DFT-PBEsol predicts that 1L GaInTe3 (α-In2Se3 prototype, bottom→top Te-Ga-Te-In-Te) (polar form with its fourfold metal at the bottom, uniform polarization reversal at fixed lattice) (remark: not checked against measurements; just the reversed form's energy, as that has little or no well; the gap closes away from the polar form, so it's sensitive to the k-mesh) has a switching barrier (from the polar form) of 289.69 meV per 5-atom cell and a switching barrier (back from the reversed form) of 0.03 meV per 5-atom cell.
DFT-PBEsol gives an α-In2Se3-structured GaInSe2Te monolayer ordered Se-Ga-Te-In-Se from its bottom face (polar form with its fourfold metal at the bottom, uniform polarization reversal at fixed lattice) (remark: not checked against measurements; rough, as the gap is nearly or fully closed; the gap closes away from the polar form, so it's sensitive to the k-mesh) a switching barrier (from the polar form) of 214.36 meV per 5-atom cell and a switching barrier (back from the reversed form) of 5.56 meV per 5-atom cell.
DFT (LDA) predicts that 1L GaInS3 (α-In2Se3 prototype, bottom→top S-Ga-S-In-S) (polar form with its fourfold metal at the bottom, uniform polarization reversal at fixed lattice) (remark: not checked against measurements) has a switching barrier (from the polar form) of 454.83 meV per 5-atom cell and a switching barrier (back from the reversed form) of 13.11 meV per 5-atom cell.
DFT-PBEsol gives monolayer Ga2O3 in the α-In2Se3 structure (uniform P reversal, clamped lattice) (remark: not checked against measurements) a switching barrier of 82.26 meV per 5-atom cell.
DFT-r2SCAN predicts that 1L AlInS3 (α-In2Se3 prototype, bottom→top S-Al-S-In-S) (polar form with its fourfold metal at the bottom, uniform polarization reversal at fixed lattice) (remark: not checked against measurements) has a switching barrier (from the polar form) of 361.48 meV per 5-atom cell and a switching barrier (back from the reversed form) of 44.76 meV per 5-atom cell.